DFT results

Formula, Space group, Case, Method, Remark, Defect formation enthalpy ΔH_f [eV]
GaIn₃P₄, No. 215, "neutral In antisite on the P site, pure-element reservoirs, 32-atom supercell", PET-OMat-S (machine-learned potential), -, 2.4
Nb₂CN, No. 74, "neutral N antisite on the C site (site 2 of 2), pure-element reservoirs, 32-atom supercell", r2SCAN, -, -1.1
Cd2ZnSe2Te, Cm, "neutral Cd vacancy (site 4 of 4), 36-atom cell, from the pure elements", PBEsol, -, 2.7
Pt₃TeS₃Se₂, No. 8, "neutral Se antisite on the S site (site 1 of 3), pure-element reservoirs, 27-atom supercell", r2SCAN+rVV10, doubtful: it includes the strain energy of another functional's geometry, 0.1
Al₃As₂Sb, No. 156, "neutral vacancy on the Al sublattice (site 3 of 6), pure-element reservoirs, 48-atom supercell", PBEsol, doubtful, 2.9
Nb₂TaCN₂, No. 187, "neutral Nb antisite on the Ta site, +1.5% biaxial strain in the (0001) plane of the ordered structure, 24-atom supercell, referenced to the pure elements", PBEsol, -, 0.0
AlBN₂, No. 156, "neutral vacancy on the B sublattice (site 2 of 2), -2% biaxial strain in the (0001) plane of the ordered structure, 32-atom supercell, referenced to the pure elements", PBEsol, -, 7.1
AlScY₂N₄, No. 160, "neutral vacancy on the N sublattice (site 1 of 8), pure-element reservoirs, 48-atom supercell", PET-OMat-S (machine-learned potential), -, 3.5
AlInO₃, No. 160, "neutral vacancy on the Al sublattice, pure-element reservoirs, 35-atom supercell", r2SCAN, doubtful: it includes the strain energy of another functional's geometry, 11.4
SnHf₃Se₈, No. 164, "neutral vacancy on the Se sublattice (next to 3 Hf), pure-element reservoirs, 36-atom supercell", PBE+D3(BJ), -, 2.0
Pt₂SrBaSb₆, No. 5, "neutral vacancy on the Pt sublattice (site 1 of 2), pure-element reservoirs, 30-atom supercell", PBE, -, 1.0
PbGe, No. 216, "neutral vacancy on the Pb sublattice, Ge-rich environment, 32 atoms per supercell", PET-MAD-S 1.6 (machine-learned potential), -, 2.9
In₄ZnCdO₈, No. 216, "neutral native Cd interstitial, pure-element reservoirs, 28-atom supercell", PBEsol, doubtful, 2.9
selenium monosulfide, No. 5, "neutral S antisite on the Se site (site 1 of 2), S-rich environment, 24 atoms per supercell", PBEsol+D3, doubtful: it relaxed to a cell whose proportions differ from the given one's by over 8%, -0.5
C15 Ir₂Sc, No. 227, "neutral vacancy on the Sc sublattice, Ir-rich environment, 24 atoms per supercell", PBE, doubtful: it includes the strain energy of another functional's geometry, 2.1
lithium chromite, No. 12, "neutral vacancy on the Li sublattice, pure-element reservoirs, 32-atom supercell", WC, doubtful: it includes the strain energy of another functional's geometry, 3.0
PtSnS₄, No. 10, "neutral S antisite on the Pt site, 24-atom supercell at -2.25% equibiaxial strain in (001) ({10-10} in the parent's Miller-Bravais indices), pure elements as reservoirs", rev-vdW-DF2, -, 2.1
Al₂AsSb, No. 8, "neutral vacancy on the Sb sublattice (site 1 of 2), pure-element reservoirs, 32-atom supercell", PBE, -, 3.2
Zr₂S₃Se, No. 164, "neutral vacancy on the S sublattice (site 2 of 3), pure-element reservoirs, 36-atom supercell", PET-OMat-S+D3(BJ) (machine-learned potential), -, 3.3
Ga₂S₂Te, No. 109, "neutral vacancy on the Ga sublattice, pure-element reservoirs, 30-atom supercell", vdW-DF-cx, doubtful: it includes the strain energy of another functional's geometry, 2.9
hafnium titanate, No. 26, "neutral vacancy on the Ti sublattice, pure-element reservoirs, 24-atom supercell", PBEsol, doubtful, 16.2
cubic barium titanium oxide, No. 221, "neutral vacancy on the O sublattice, pure-element reservoirs, 40-atom supercell", rSCAN, doubtful: it includes the strain energy of another functional's geometry, 5.8
In₂PAs, No. 160, "neutral As antisite on the In site (next to 1 As and 3 P), pure-element reservoirs, 32-atom supercell", MACE-MPA-0 (machine-learned potential), -, 1.5
Cd₆Se₅Te, No. 156, "neutral vacancy on the Se sublattice (site 2 of 5), pure-element reservoirs, 36-atom supercell", PET-OMat-S (machine-learned potential), -, 2.7
NbYSi₄, No. 38, "neutral native Nb interstitial, pure-element reservoirs, 30-atom supercell", PBE, -, 1.6
1T-PtSe2, P-3m1, "neutral Se-on-Pt antisite, under -2% of biaxial strain in the (0001) plane, 27-atom cell, Pt-rich", PET-OMat-S (machine-learned potential), doubtful: it includes the strain energy of another functional's geometry, 2.6
magnesium germanium nitride, No. 160, "neutral vacancy on the N sublattice (next to 3 Ge and 1 Mg), pure-element reservoirs, 28-atom supercell", MACE-MPA-0 (machine-learned potential), -, 1.9
WC-type niobium mononitride, No. 187, "neutral native N interstitial, Nb-rich environment, 54 atoms per supercell", PBE, -, 6.3
Ge₄SSe₃, No. 6, "neutral vacancy on the Ge sublattice (site 4 of 4), pure-element reservoirs, 32-atom supercell", PET-OMat-S (machine-learned potential), doubtful: it includes the strain energy of another functional's geometry, 1.1
WTaN₂, No. 44, "neutral Ta antisite on the W site, pure-element reservoirs, 32-atom supercell", r2SCAN, -, -2.3
PbSnSe2Te, R3m, "neutral Pb vacancy, 35-atom cell, from the pure elements", r2SCAN, doubtful: it includes the strain energy of another functional's geometry, 2.4
Sn₃GeSe₈, No. 12, "neutral vacancy on the Se sublattice (site 1 of 4), pure-element reservoirs, 24-atom supercell", PBE+D3(BJ), -, 1.3